According to transition-state theory on r2SCAN+rVV10, an isolated Pd adatom on Cu(110) (remark: this method missed its lab check on barriers) has a rate per path of hopping in the second easiest direction (25 °C) of 2.9e-16 s⁻¹, a rate per path of hopping in the second easiest direction (100 °C) of 1.2e-10 s⁻¹, a rate per path of hopping in the second easiest direction (250 °C) of 0.00032 s⁻¹ and a rate per path of hopping in the second easiest direction (400 °C) of 1.1 s⁻¹.

At the transition-state theory on HSE06//r2SCAN+rVV10 with r2SCAN+rVV10's prefactor level, Mn/GaAs(110) (single adatom, bare surface) (remark: the same calculation in r2SCAN+rVV10 missed its lab check on barriers) shows a rate per path of hopping in the second easiest direction (25 °C) of 9.7e-09 s⁻¹, a rate per path of hopping in the second easiest direction (100 °C) of 0.00013 s⁻¹, a rate per path of hopping in the second easiest direction (250 °C) of 6.3 s⁻¹ and a rate per path of hopping in the second easiest direction (400 °C) of 2500 s⁻¹.

At the transition-state theory on r2SCAN+rVV10 with PBEsol's prefactor level, an isolated V adatom on Ru(101̄0) (remark: this method missed its lab check on barriers; the slab's magnetism may be an artefact) shows a rate per path of hopping in the second easiest direction (25 °C) of 9.4e-05 s⁻¹, a rate per path of hopping in the second easiest direction (100 °C) of 0.18 s⁻¹, a rate per path of hopping in the second easiest direction (250 °C) of 940 s⁻¹ and a rate per path of hopping in the second easiest direction (400 °C) of 110000 s⁻¹.